DFT results

formula; space group; case; method; remark; result
TiTaMo; P3m1; (11-20) surface; r²SCAN; -; workfunction 4.60 eV
tetragonal yttrium oxyfluoride; -; -; r2SCAN+U, at the ground state's structure; -; predicted Ce³⁺ 5d level position below the host CBM 0.92 eV
CoFeV6N8; P3m1; -; r²SCAN; -; formation energy per atom -0.99 eV/atom
SrCd3GeS6(100) surface; Cc, no. 9; -; r²SCAN; -; surface energy γ 0.41 J m⁻²
Na4Al3Ge3O12(OH); R3c, no. 161; -; r²SCAN; -; "energy gain upon hole self-trapping 1.61 eV; position of the hole polaron level relative to the valence band edge 3.20 eV"
Zn15Sn8RuO32; C2/m, no. 12; -; r2SCANh; the magnetic order is undecided; magnetic moment 0.00 μB per atom
Tl2HfO3(100) surface; P21, no. 4; -; r2SCAN+rVV10; -; surface energy γ 0.42 J m⁻²
cubic double perovskite strontium aluminum tantalate; -; -; r²SCAN; -; "energy gain upon hole self-trapping 0.24 eV; position of the hole polaron level relative to the valence band edge 1.11 eV"
Na2HgTe; Fm-3m, no. 225; -; r2SCAN+rVV10; -; atomic volume 26.7 A^3/atom
DyPaO4; P4/mmm, no. 123; -; a search for hops corrected in HSE06 (with a learned potential, which alone relaxed some or all structures); -; Em (Cu_i, lowest-barrier path, HSE06) 2.22 eV
dinickel boride (Ni2B); I4/mcm, no. 140; (211) surface, slab: large; r²SCAN; -; "r²SCAN ΔE_ads(H) -0.68 eV; CH3 adsorption energy (r2SCAN) 0.24 eV; r2SCAN adsorption energy of H relative to that of CH3 -0.92 eV"
TaPt3; Pmmn; (001) surface; r²SCAN; -; surface energy γ 2.11 J m⁻²
SnGeN2; I-42d; (101) surface; r2SCAN+rVV10; perhaps lowered by a distortion; surface energy γ 0.02 J m⁻²
Ni3CdInS2(0001) surface; R-3m, no. 166; sites: 1; RPA, on RPBE's structures; relaxed again to a volume 9% larger than its try's; "hydrogen adsorption energy in the random phase approximation -0.09 eV; sulfur adsorption energy in the random phase approximation -0.57 eV; ΔΔE_ads(H − S) at the RPA level 0.48 eV"
Cs2NbI4F2; I4/mmm, no. 139; -; r2SCAN+rVV10; -; magnetic moment 0.00 μB per atom
CoSbS3; Pnma, no. 62; -; HSE06; -; theoretical electronic band gap 1.05 eV
ordered AlSb0.5As0.5; R3m, no. 160; -; G0W0@r2SCAN (with r2SCAN's spin-orbit coupling added); -; "theoretical min. direct gap (G0W0, incl. SOC) 1.29 eV; theoretical G0W0+SOC direct–fundamental gap difference 0.00 eV"
ordered Ba0.5Sr1.5NBr; R-3m, no. 166; -; DD-r2SCANH with spin-orbit coupling; -; DD-r2SCANH minimum direct gap minus fundamental gap 0.00 eV
CsPr5Ru9Ir3Si10Sb2; Pmm2, no. 25; -; r²SCAN; -; "flatness of the Wulff polyhedron 5.35; area fraction of the dominant facet family in the Wulff shape 73 %; average surface energy γ_avg of the Wulff particle 0.68 J m⁻²; E_form (5 nm NP) -0.682 eV/atom; sphericity (Wulff construction) 0.60"
rosiaite-type strontium metaantimonate(2-1-12) surface; -; -; r²SCAN; -; surface energy γ 1.08 J m⁻²
Nb4FeOs3Sb4; P-43m; (110) surface, no spin; r²SCAN; may be polar; surface energy γ 2.07 J m⁻²
K2Mo3Se4; Pm-3m; -; r²SCAN; -; atomic volume 25.8 A^3/atom
RbBa16V7I48; P-1, no. 2; -; r2SCAN+U+rVV10; the magnetic order is undecided; "max. atomic moment 2.66 μB; volume magnetization μ0M 0.08 T; magnitude of the spin polarisation of the Fermi-level density of states 100 %; energy by which FM order is favored over the best competing order 1 meV per magnetic atom"
In7GaGe7O24(CO4); P1, no. 1; -; r²SCAN; -; atomic volume 12.4 A^3/atom
Li6Cu4Zn4BeSi5S20; I-4; -; r²SCAN; -; "shear modulus 31 GPa; E 79 GPa"
Nb7Pd14PtAu5; Cm; -; r²SCAN; -; "volumetric mass density 12.81 g/cm^3; energy relative to competing phases 69 meV/atom; crystal binding energy relative to isolated atoms 4.98 eV/atom; density of states at the Fermi energy 0.59 per eV per atom"
TiVN; I-4m2; (001) surface; r²SCAN; -; surface energy γ 1.96 J m⁻²
Cu18In9Ga8SbO36; P-3m1; -; r2SCANh; -; magnetic moment 0.00 μB per atom
Ti8VB18; P6/mmm, no. 191; -; PBEsol; -; "volumetric mass density 4.66 g/cm^3; energy relative to competing phases 2 meV/atom; density of states at the Fermi energy 0.19 per eV per atom"
BiTa3Sb2O12; C2/c, no. 15; -; r²SCAN; -; "volumetric mass density 7.94 g/cm^3; energy relative to competing phases 3 meV/atom; crystal binding energy relative to isolated atoms 6.02 eV/atom"
CrVN2(10-10) surface; P63/mmc, no. 194; -; r²SCAN; -; workfunction 4.69 eV
Ag2ZnGeSe4; I-42m, no. 121; -; HSE06; -; atomic volume 25.1 A^3/atom